Simulation summary

ordered HfGe₁.₅Si₀.₅N₄ [R3̄m, No. 166] / SevenNet-l3i5 (machine-learned potential) / formation energy: -0.5 eV/atom
ordered In₀.₅Ga₀.₅P₀.₅As₀.₅ [P3m1, No. 156], neutral Ga vacancy (V_Ga), calculated in a cell of 36 atoms / DFT-LDA (remark: doubtful) / total spin moment ms of the cell: 0.118 Bohr magnetons / largest on-site spin moment: 0.028 Bohr magnetons
WVO4 [Cmmm] / GGA-PBE / formation energy: -2.1 eV/atom
orthorhombic Cu₂GeSe₃(010) surface, 11.9 Å thick film / GGA-PBE / average nearest-neighbor distance ⟨dNN⟩: 2.380 Å / vertical distance between the film's topmost and bottommost nuclei: 10.08 Å / shortest interatomic distance d_min: 2.359 Å
MgC₂(001) surface [I4/mmm, No. 139], 11.2 Å thick film / PET-OMAD-S (machine-learned potential) / specific surface energy: 1.1 J/m2
HfZrVN3 [P3m1], (11-20) surface, 4.7 Å film / r2SCAN meta-GGA (remark: doubtful) / DOS within ~0.2 eV of EF: 0.571 states/eV per atom
ordered Al₀.₅Ga₀.₅F₃ [P4/mmm, No. 123] / GGA-PBE / calculated bandgap energy: 5.3 eV
Zr2TiSnN4Cl4 [Fmm2], sheet, 2 layers / r2SCAN+D3(BJ) / ionization energy: 6.8 eV